First-principles data

When PbCl2-type CaF2 is calculated with PBEsol+D3, the energy relative to the fluorite phase is 27.99 meV per atom.
We ran DFT (PBEsol) on fluorite-type BaF2 (initially C2/m) and found that its energy relative to the fluorite phase is 0.000 meV per atom.
We ran optB88-vdW on cubic SrF2 (Pnma symmetry before optimization) (remark: doubtful: it includes the strain energy of another functional's geometry) and found that its energy relative to the fluorite phase is -0.05 meV per atom.